Relaxed structures from a DFT study of N on Si's site near the interface of pseudomorphic Si0.75Ge0.25 on Si(001)

They can include metastable forms and reference structures, such as a clean host or a free molecule. Learned potentials proposed many of the starting structures, and made any amorphous part.

A periodic cell (Ge30NSi209, charge -1), relaxed in r2SCAN:
240
Lattice="12.174 0 0 0 12.174 0 0 0 32.9198" pbc="T T T"
Si 7.925 0.578 0.705
Si 11.57 1.835 0.709
Si 3.045 3.013 0.724
Si 6.686 4.266 0.704
Ge 10.348 5.454 0.732
Si 1.833 6.664 0.716
Si 5.476 7.905 0.714
Ge 9.129 9.115 0.725
Ge 0.636 10.291 0.702
Si 4.279 11.545 0.722
Ge 0.024 0.004 2.105
Si 3.673 1.191 2.092
Ge 7.317 2.421 2.103
Si 10.972 3.608 2.129
Si 2.412 4.831 2.075
Si 6.112 6.088 2.07
Si 9.758 7.29 2.137
Si 1.234 8.456 2.117
Si 4.865 9.715 2.097
Si 8.488 10.954 2.108
Si 1.883 0.578 3.481
Si 5.479 1.767 3.485
Si 9.168 2.993 3.507
Si 0.612 4.252 3.479
Ge 4.257 5.469 3.455
Si 7.919 6.683 3.455
Si 11.591 7.87 3.497
Si 3.048 9.101 3.474
Si 6.681 10.321 3.475
Ge 10.328 11.532 3.523
Si 7.305 8.487 4.813
Si 2.476 10.931 4.838
Si 9.726 1.195 4.924
Ge 1.231 2.404 4.876
Ge 4.878 3.599 4.897
Ge 8.54 4.851 4.876
Si 0.016 6.055 4.881
Si 3.625 7.291 4.86
Si 10.998 9.676 4.872
Si 6.096 12.136 4.86
Ge 5.493 7.845 6.231
Ge 9.145 9.046 6.23
Si 4.267 11.558 6.216
Si 7.891 0.573 6.26
Si 11.561 1.785 6.272
Si 3.041 3.019 6.308
Si 6.716 4.22 6.286
Si 10.392 5.437 6.274
Si 1.84 6.653 6.252
Ge 0.658 10.32 6.273
Si 3.661 1.17 7.615
Si 7.316 2.39 7.625
Si 10.986 3.607 7.631
Si 9.725 7.219 7.649
Ge 4.895 9.738 7.638
Si 2.449 4.854 7.655
Si 6.093 6.019 7.659
Si 1.266 8.452 7.653
Ge 8.521 10.901 7.684
Si 0.014 12.169 7.664
Si 1.849 0.598 9.011
Si 5.48 1.787 8.963
Si 9.157 2.984 8.972
Si 0.62 4.24 9.014
Si 4.285 5.39 9.033
Si 7.92 6.593 9.018
Ge 11.569 7.887 9.02
Si 10.384 11.542 9.041
Ge 3.083 9.066 9.104
Si 6.692 10.239 9.101
Si 8.469 4.743 10.337
Si 9.744 1.189 10.371
Si 1.284 2.441 10.378
Si 4.944 3.573 10.366
Si 0.013 6.048 10.405
Si 10.954 9.732 10.424
Si 2.395 10.953 10.4
Ge 6.129 12.157 10.385
Ge 7.263 8.353 10.527
Ge 3.767 7.172 10.562
Ge 11.601 1.805 11.745
Si 3.101 3.068 11.744
Si 6.662 4.344 11.727
Ge 10.273 5.49 11.716
Si 7.954 0.627 11.788
Si 1.798 6.661 11.803
Si 9.127 9.144 11.786
Si 0.602 10.332 11.781
Ge 4.233 11.565 11.78
Si 5.562 7.643 12.165
Si 7.334 2.518 13.026
Si 3.637 1.257 13.148
Si 2.626 4.931 13.144
Si 9.509 7.279 13.129
Si 1.173 8.503 13.139
Si 8.51 10.965 13.149
Ge 11.014 3.695 13.171
Ge 4.857 9.688 13.202
Si 0.009 12.143 13.16
N 5.894 6.648 13.656
Si 4.52 5.749 14.432
Si 7.533 6.763 14.431
Si 1.832 0.607 14.504
Ge 5.523 1.899 14.484
Si 9.088 3.115 14.483
Si 0.752 4.316 14.494
Ge 11.425 7.921 14.488
Si 10.334 11.576 14.504
Si 2.963 9.137 14.563
Si 6.696 10.404 14.56
Si 4.932 3.814 15.806
Si 8.397 4.956 15.786
Si 6.078 0.048 15.904
Ge 9.704 1.267 15.874
Ge 1.238 2.46 15.893
Ge 0.003 6.092 15.9
Si 3.64 7.35 15.916
Si 7.275 8.575 15.91
Si 10.916 9.785 15.904
Si 2.409 10.984 15.898
Si 3.111 3.147 17.207
Si 10.252 5.511 17.195
Si 4.246 11.604 17.249
Si 7.878 0.634 17.286
Si 11.547 1.871 17.275
Si 6.694 4.303 17.265
Si 1.836 6.737 17.289
Si 5.454 7.983 17.279
Si 9.108 9.162 17.268
Si 0.581 10.386 17.256
Si 12.155 0.038 18.623
Si 3.667 1.29 18.583
Si 7.291 2.472 18.631
Si 10.901 3.704 18.595
Si 2.435 4.904 18.626
Si 6.074 6.135 18.62
Si 9.724 7.328 18.61
Si 1.208 8.568 18.628
Si 4.851 9.796 18.644
Si 8.503 10.985 18.637
Si 1.828 0.663 19.953
Si 5.47 1.859 19.99
Si 9.115 3.071 19.993
Si 0.579 4.297 19.956
Si 4.257 5.514 19.991
Si 7.902 6.727 19.985
Si 11.553 7.936 19.976
Si 3.028 9.175 19.997
Si 6.683 10.382 20.004
Si 10.336 11.593 19.991
Si 1.195 2.471 21.328
Si 12.167 6.113 21.341
Si 10.945 9.761 21.345
Si 2.426 11.01 21.34
Si 6.079 0.034 21.359
Si 9.728 1.243 21.354
Si 4.859 3.683 21.352
Si 8.509 4.898 21.351
Si 3.643 7.339 21.351
Si 7.295 8.548 21.355
Si 7.907 0.631 22.72
Si 11.559 1.847 22.709
Si 3.025 3.07 22.701
Si 6.688 4.282 22.717
Si 10.343 5.499 22.709
Si 1.818 6.718 22.71
Si 5.471 7.934 22.717
Si 9.124 9.151 22.716
Si 0.602 10.377 22.703
Si 4.252 11.593 22.715
Si 12.165 0.02 24.075
Si 3.638 1.244 24.072
Si 7.298 2.454 24.081
Si 10.951 3.671 24.075
Si 2.426 4.89 24.074
Si 6.08 6.105 24.079
Si 9.736 7.321 24.076
Si 1.212 8.547 24.069
Si 4.862 9.761 24.076
Si 8.516 10.975 24.08
Si 1.819 0.622 25.439
Si 5.47 1.839 25.437
Si 9.128 3.055 25.441
Si 0.604 4.274 25.44
Si 4.255 5.488 25.439
Si 7.912 6.705 25.44
Si 11.564 7.928 25.437
Si 3.039 9.144 25.437
Si 6.69 10.359 25.441
Si 10.344 11.579 25.443
Si 6.079 0.01 26.802
Si 9.736 1.228 26.808
Si 1.214 2.446 26.805
Si 4.865 3.66 26.803
Si 8.518 4.876 26.806
Si 12.171 6.098 26.804
Si 3.648 7.314 26.799
Si 7.303 8.53 26.802
Si 10.955 9.749 26.804
Si 2.431 10.968 26.802
Si 7.907 0.611 28.167
Si 11.566 1.831 28.171
Si 3.044 3.046 28.169
Si 6.692 4.259 28.169
Si 10.346 5.477 28.168
Si 1.827 6.699 28.166
Si 5.478 7.911 28.161
Si 9.13 9.133 28.168
Si 0.61 10.35 28.166
Si 4.258 11.568 28.169
Si 0.005 0 29.53
Si 3.653 1.219 29.537
Si 7.3 2.431 29.536
Si 10.957 3.652 29.54
Si 2.436 4.871 29.53
Si 6.079 6.082 29.529
Si 9.734 7.3 29.527
Si 1.221 8.523 29.531
Si 4.873 9.734 29.523
Si 8.522 10.959 29.532
Si 1.831 0.601 30.9
Si 5.479 1.817 30.909
Si 9.128 3.031 30.899
Si 0.618 4.254 30.897
Si 4.259 5.47 30.903
Si 7.906 6.686 30.889
Si 11.566 7.898 30.884
Si 3.057 9.117 30.892
Si 6.696 10.34 30.891
Si 10.354 11.565 30.891
Si 8.499 4.855 32.25
Si 7.281 8.504 32.25
Si 10.958 9.725 32.229
Si 2.477 10.949 32.248
Si 9.747 1.207 32.27
Si 1.224 2.426 32.266
Si 4.861 3.642 32.274
Si 0.019 6.083 32.255
Si 3.652 7.292 32.273
Si 6.096 12.158 32.267

A periodic cell (Ge30NSi209, charge -1), relaxed in r2SCAN:
240
Lattice="12.174 0 0 0 12.174 0 0 0 32.9198" pbc="T T T"
Si 7.928 0.599 0.704
Si 11.575 1.858 0.705
Si 3.05 3.035 0.722
Si 6.691 4.288 0.703
Ge 10.355 5.48 0.728
Si 1.842 6.693 0.723
Si 5.479 7.93 0.72
Ge 9.131 9.139 0.728
Ge 0.638 10.315 0.704
Si 4.279 11.568 0.727
Ge 0.032 0.034 2.105
Si 3.677 1.22 2.097
Ge 7.327 2.446 2.099
Si 10.988 3.639 2.121
Si 2.428 4.857 2.073
Si 6.124 6.114 2.07
Si 9.77 7.317 2.136
Si 1.253 8.493 2.127
Si 4.875 9.746 2.105
Si 8.496 10.984 2.112
Si 1.884 0.616 3.489
Si 5.489 1.801 3.482
Si 9.183 3.035 3.494
Si 0.629 4.282 3.474
Ge 4.269 5.504 3.456
Si 7.931 6.716 3.455
Si 11.605 7.905 3.493
Si 3.064 9.153 3.495
Si 6.69 10.361 3.483
Ge 10.335 11.574 3.525
Si 7.325 8.526 4.811
Si 6.111 0.011 4.87
Si 9.745 1.254 4.919
Ge 1.239 2.444 4.888
Ge 4.897 3.635 4.895
Ge 8.558 4.884 4.872
Si 0.039 6.088 4.869
Si 3.643 7.331 4.862
Si 11.021 9.72 4.861
Si 2.5 10.997 4.867
Si 1.856 6.691 6.247
Ge 5.511 7.897 6.229
Ge 9.172 9.097 6.216
Si 7.909 0.655 6.253
Si 11.567 1.835 6.291
Si 3.061 3.057 6.305
Si 6.733 4.264 6.286
Si 10.419 5.471 6.259
Ge 0.672 10.365 6.278
Si 4.294 11.645 6.259
Si 2.463 4.884 7.639
Si 6.118 6.068 7.649
Si 9.778 7.265 7.615
Si 1.287 8.491 7.646
Ge 4.914 9.795 7.634
Ge 8.573 10.988 7.633
Si 0.04 0.045 7.672
Si 3.706 1.274 7.689
Si 7.324 2.455 7.657
Si 10.992 3.663 7.656
Si 1.877 0.634 9.029
Si 9.154 3.054 9.011
Si 0.654 4.266 9.016
Si 4.292 5.449 9.007
Si 7.965 6.68 8.966
Ge 11.601 7.92 9.024
Si 6.742 10.378 9.022
Si 10.404 11.602 9.042
Si 5.522 1.933 9.085
Ge 3.102 9.099 9.098
Ge 6.135 0.041 10.405
Si 9.745 1.241 10.388
Si 1.297 2.463 10.392
Si 8.534 4.885 10.355
Si 0.098 6.08 10.398
Ge 7.357 8.519 10.375
Si 10.994 9.785 10.412
Si 2.424 10.972 10.403
Si 4.941 3.767 10.512
Ge 3.8 7.202 10.538
Ge 10.373 5.54 11.72
Si 7.928 0.747 11.807
Ge 11.609 1.817 11.76
Si 3.084 3.061 11.807
Si 1.871 6.63 11.835
Si 9.165 9.218 11.761
Si 0.639 10.337 11.782
Ge 4.279 11.479 11.8
Si 6.759 4.625 11.874
Si 5.775 7.606 11.911
N 6.693 6.254 12.685
Si 7.263 2.627 13.138
Si 9.687 7.363 13.106
Si 1.253 8.5 13.126
Si 8.507 11.033 13.141
Si 3.641 1.191 13.155
Ge 10.941 3.677 13.182
Si 2.486 4.847 13.244
Ge 4.946 9.529 13.193
Si 0.015 12.135 13.163
Si 7.712 6.633 14.162
Si 1.831 0.561 14.518
Ge 5.457 1.874 14.545
Si 9.073 3.074 14.533
Si 0.635 4.249 14.525
Si 4.325 5.503 14.532
Ge 11.542 7.935 14.495
Si 6.721 10.363 14.543
Si 10.342 11.559 14.507
Si 3.03 9.05 14.566
Si 7.228 8.414 15.749
Si 8.37 4.932 15.763
Ge 9.691 1.215 15.898
Ge 1.204 2.403 15.916
Si 4.775 3.707 15.926
Ge 12.15 6.06 15.921
Si 3.586 7.214 15.917
Si 10.913 9.754 15.9
Si 2.42 10.912 15.882
Si 6.056 12.16 15.902
Si 6.639 4.261 17.231
Si 10.213 5.483 17.195
Si 5.431 7.894 17.213
Si 9.055 9.055 17.176
Si 7.849 0.581 17.285
Si 11.524 1.818 17.298
Si 3.033 3.025 17.315
Si 1.798 6.698 17.323
Si 0.576 10.342 17.257
Si 4.227 11.547 17.258
Si 3.618 1.187 18.647
Si 7.262 2.439 18.61
Si 10.875 3.668 18.594
Si 6.053 6.086 18.605
Si 9.691 7.293 18.604
Si 1.169 8.527 18.648
Si 4.843 9.713 18.604
Si 8.467 10.893 18.583
Si 12.14 12.157 18.634
Si 2.395 4.855 18.653
Si 1.79 0.588 20.002
Si 5.449 1.817 19.989
Si 9.084 3.031 19.983
Si 0.542 4.262 19.974
Si 4.236 5.474 19.989
Si 7.872 6.689 19.979
Si 11.513 7.907 19.986
Si 3.015 9.125 19.985
Si 6.658 10.325 19.98
Si 10.297 11.523 19.961
Si 9.702 1.191 21.328
Si 1.17 2.431 21.338
Si 4.842 3.646 21.35
Si 8.488 4.863 21.345
Si 12.135 6.084 21.349
Si 3.625 7.299 21.35
Si 6.066 12.162 21.343
Si 7.273 8.509 21.352
Si 10.913 9.725 21.355
Si 2.408 10.942 21.36
Si 7.888 0.595 22.71
Si 11.528 1.807 22.701
Si 3.006 3.042 22.701
Si 6.669 4.253 22.714
Si 10.315 5.47 22.712
Si 1.796 6.69 22.708
Si 5.45 7.906 22.716
Si 9.095 9.121 22.721
Si 0.577 10.332 22.712
Si 4.239 11.56 22.711
Si 3.628 1.217 24.067
Si 7.286 2.426 24.073
Si 10.931 3.639 24.069
Si 2.41 4.866 24.072
Si 6.065 6.081 24.078
Si 9.716 7.295 24.08
Si 1.193 8.512 24.078
Si 4.851 9.736 24.078
Si 8.499 10.951 24.083
Si 12.151 12.165 24.073
Si 1.806 0.606 25.434
Si 5.457 1.822 25.433
Si 9.111 3.034 25.44
Si 0.586 4.253 25.435
Si 4.24 5.472 25.437
Si 7.894 6.688 25.444
Si 11.544 7.904 25.443
Si 3.024 9.128 25.437
Si 6.675 10.343 25.445
Si 10.331 11.559 25.443
Si 6.071 0 26.803
Si 9.729 1.215 26.809
Si 1.206 2.433 26.802
Si 4.858 3.648 26.8
Si 8.508 4.861 26.806
Si 12.159 6.08 26.805
Si 3.639 7.303 26.799
Si 7.294 8.518 26.805
Si 10.946 9.735 26.806
Si 2.423 10.957 26.8
Si 7.9 0.607 28.168
Si 11.559 1.827 28.171
Si 3.037 3.042 28.166
Si 6.683 4.254 28.169
Si 10.335 5.47 28.17
Si 1.817 6.694 28.164
Si 5.468 7.907 28.163
Si 9.121 9.129 28.17
Si 0.602 10.347 28.166
Si 4.248 11.565 28.169
Si 0.003 0.001 29.53
Si 3.651 1.221 29.536
Si 7.298 2.431 29.536
Si 10.956 3.653 29.542
Si 2.436 4.873 29.529
Si 6.077 6.084 29.53
Si 9.732 7.3 29.529
Si 1.219 8.524 29.53
Si 4.87 9.736 29.524
Si 8.518 10.959 29.534
Si 1.829 0.61 30.899
Si 5.477 1.826 30.908
Si 9.126 3.039 30.899
Si 0.618 4.267 30.898
Si 4.257 5.48 30.904
Si 7.903 6.696 30.891
Si 11.564 7.909 30.884
Si 3.054 9.127 30.893
Si 6.691 10.349 30.893
Si 10.352 11.574 30.891
Si 8.504 4.869 32.249
Si 10.96 9.739 32.232
Si 2.48 10.964 32.249
Si 9.751 1.22 32.27
Si 1.229 2.441 32.264
Si 4.866 3.655 32.272
Si 0.029 6.103 32.257
Si 3.659 7.308 32.274
Si 7.283 8.519 32.253
Si 6.096 12.172 32.27

A periodic cell (Ge30NSi209, net moment 1 μB), relaxed in r2SCAN:
240
Lattice="12.174 0 0 0 12.174 0 0 0 32.9198" pbc="T T T"
Si 7.929 0.6 0.701
Si 11.576 1.858 0.704
Si 3.05 3.035 0.721
Si 6.692 4.288 0.701
Ge 10.356 5.479 0.726
Si 1.843 6.693 0.722
Si 5.48 7.93 0.717
Ge 9.132 9.139 0.726
Ge 0.639 10.315 0.702
Si 4.279 11.569 0.725
Ge 0.031 0.033 2.103
Si 3.675 1.221 2.096
Ge 7.327 2.446 2.096
Si 10.986 3.638 2.119
Si 2.427 4.857 2.071
Si 6.123 6.114 2.066
Si 9.769 7.316 2.132
Si 1.253 8.493 2.125
Si 4.875 9.747 2.102
Si 8.495 10.983 2.109
Si 1.882 0.617 3.487
Si 5.488 1.801 3.478
Si 9.181 3.032 3.492
Si 0.627 4.282 3.471
Ge 4.269 5.504 3.451
Si 7.93 6.715 3.451
Si 11.603 7.904 3.49
Si 3.063 9.154 3.491
Si 6.69 10.362 3.479
Ge 10.334 11.573 3.522
Si 7.322 8.525 4.805
Si 6.11 0.011 4.866
Si 9.741 1.25 4.918
Ge 1.233 2.445 4.886
Ge 4.894 3.635 4.89
Ge 8.555 4.883 4.867
Si 0.035 6.087 4.866
Si 3.64 7.33 4.856
Si 11.018 9.717 4.856
Si 2.499 10.996 4.862
Si 1.853 6.691 6.24
Ge 5.508 7.896 6.222
Ge 9.167 9.095 6.21
Si 7.906 0.649 6.253
Si 11.559 1.836 6.29
Si 3.059 3.056 6.299
Si 6.73 4.263 6.28
Si 10.413 5.471 6.255
Ge 0.669 10.364 6.269
Si 4.294 11.645 6.253
Si 2.459 4.884 7.631
Si 6.114 6.066 7.642
Si 9.769 7.264 7.612
Si 1.282 8.491 7.637
Ge 4.913 9.793 7.627
Ge 8.566 10.979 7.635
Si 0.034 0.041 7.663
Si 3.703 1.272 7.681
Si 7.323 2.454 7.651
Si 10.98 3.665 7.656
Si 1.872 0.628 9.016
Si 9.14 3.057 9.018
Si 0.648 4.266 9.006
Si 4.288 5.447 8.998
Si 7.956 6.677 8.965
Ge 11.593 7.925 9.011
Si 6.735 10.365 9.027
Si 10.4 11.6 9.035
Si 5.522 1.927 9.074
Ge 3.098 9.103 9.085
Ge 6.136 0.04 10.397
Si 9.745 1.24 10.381
Si 1.288 2.456 10.374
Si 8.516 4.89 10.367
Si 0.082 6.083 10.379
Ge 7.347 8.503 10.39
Si 10.988 9.784 10.405
Si 2.419 10.97 10.394
Si 4.938 3.764 10.499
Ge 3.795 7.204 10.523
Ge 10.368 5.54 11.717
Si 7.932 0.739 11.798
Ge 11.609 1.813 11.752
Si 3.086 3.034 11.778
Si 1.854 6.655 11.806
Si 9.161 9.218 11.759
Si 0.633 10.341 11.774
Ge 4.277 11.482 11.783
Si 6.735 4.618 11.896
Si 5.749 7.599 11.931
N 6.556 6.211 12.802
Si 3.638 1.183 13.149
Si 7.277 2.616 13.135
Si 9.683 7.363 13.099
Si 1.236 8.505 13.121
Si 8.509 11.033 13.14
Ge 10.941 3.674 13.171
Si 2.429 4.829 13.164
Ge 4.943 9.545 13.19
Si 0.013 12.135 13.159
Si 7.714 6.634 14.176
Si 1.829 0.563 14.514
Ge 5.471 1.846 14.523
Si 9.083 3.07 14.535
Si 0.622 4.246 14.533
Ge 11.532 7.937 14.498
Si 3.019 9.078 14.546
Si 6.725 10.364 14.54
Si 10.344 11.559 14.505
Si 4.115 5.429 14.65
Si 8.391 4.927 15.768
Si 7.241 8.426 15.756
Ge 9.7 1.213 15.899
Ge 1.209 2.401 15.913
Si 4.826 3.65 15.949
Ge 12.153 6.067 15.918
Si 3.594 7.287 15.939
Si 10.917 9.759 15.901
Si 2.42 10.923 15.886
Si 6.068 12.155 15.907
Si 6.67 4.271 17.248
Si 10.227 5.485 17.206
Si 5.459 7.903 17.23
Si 9.067 9.06 17.184
Si 7.86 0.583 17.287
Si 11.53 1.82 17.301
Si 3.031 3.029 17.317
Si 1.799 6.694 17.325
Si 0.581 10.345 17.257
Si 4.233 11.55 17.257
Si 3.63 1.19 18.647
Si 7.276 2.436 18.619
Si 10.885 3.668 18.599
Si 6.06 6.088 18.618
Si 9.699 7.296 18.609
Si 1.18 8.532 18.647
Si 4.851 9.723 18.612
Si 8.475 10.897 18.589
Si 12.147 12.159 18.637
Si 2.407 4.86 18.659
Si 1.797 0.594 20.001
Si 5.457 1.821 19.992
Si 9.095 3.033 19.99
Si 0.55 4.264 19.977
Si 4.242 5.476 19.998
Si 7.883 6.691 19.986
Si 11.523 7.905 19.986
Si 3.024 9.127 19.988
Si 6.667 10.329 19.986
Si 10.306 11.525 19.965
Si 9.709 1.192 21.333
Si 1.177 2.433 21.341
Si 6.072 12.165 21.348
Si 4.848 3.647 21.356
Si 8.495 4.864 21.35
Si 12.143 6.085 21.352
Si 3.631 7.303 21.356
Si 7.279 8.512 21.357
Si 10.923 9.726 21.355
Si 2.417 10.947 21.36
Si 7.895 0.597 22.714
Si 11.535 1.809 22.704
Si 3.011 3.043 22.705
Si 6.675 4.255 22.719
Si 10.321 5.471 22.715
Si 1.801 6.692 22.712
Si 5.456 7.908 22.721
Si 9.104 9.122 22.723
Si 0.585 10.336 22.713
Si 4.245 11.563 22.714
Si 3.632 1.218 24.071
Si 7.291 2.427 24.077
Si 10.936 3.641 24.072
Si 2.415 4.867 24.075
Si 6.07 6.082 24.082
Si 9.721 7.297 24.082
Si 1.198 8.516 24.08
Si 4.855 9.738 24.08
Si 8.506 10.952 24.084
Si 12.156 12.166 24.075
Si 1.811 0.607 25.437
Si 5.462 1.823 25.436
Si 9.116 3.036 25.442
Si 0.591 4.255 25.437
Si 4.244 5.474 25.44
Si 7.898 6.689 25.446
Si 11.549 7.907 25.444
Si 3.028 9.129 25.439
Si 6.681 10.344 25.446
Si 10.335 11.561 25.445
Si 6.075 0 26.804
Si 9.732 1.216 26.809
Si 1.21 2.434 26.804
Si 4.861 3.649 26.802
Si 8.511 4.862 26.807
Si 12.163 6.081 26.806
Si 3.643 7.304 26.8
Si 7.298 8.519 26.807
Si 10.949 9.736 26.808
Si 2.426 10.958 26.802
Si 7.903 0.607 28.168
Si 11.562 1.828 28.172
Si 3.039 3.043 28.167
Si 6.686 4.255 28.17
Si 10.339 5.472 28.17
Si 1.82 6.695 28.165
Si 5.471 7.908 28.163
Si 9.124 9.13 28.171
Si 0.605 10.348 28.167
Si 4.252 11.566 28.169
Si 0.006 0.002 29.53
Si 3.653 1.221 29.535
Si 7.3 2.432 29.536
Si 10.958 3.654 29.541
Si 2.438 4.873 29.529
Si 6.08 6.084 29.53
Si 9.734 7.301 29.529
Si 1.221 8.524 29.53
Si 4.872 9.736 29.524
Si 8.521 10.96 29.534
Si 1.831 0.611 30.899
Si 5.478 1.826 30.907
Si 9.128 3.04 30.898
Si 0.62 4.267 30.898
Si 4.259 5.481 30.903
Si 7.905 6.697 30.89
Si 11.566 7.909 30.884
Si 3.055 9.127 30.893
Si 6.693 10.35 30.893
Si 10.354 11.574 30.891
Si 8.505 4.869 32.247
Si 10.962 9.739 32.23
Si 2.481 10.964 32.248
Si 9.752 1.221 32.268
Si 1.23 2.441 32.263
Si 4.867 3.655 32.271
Si 0.029 6.102 32.256
Si 3.659 7.308 32.273
Si 7.284 8.519 32.251
Si 6.097 12.173 32.269
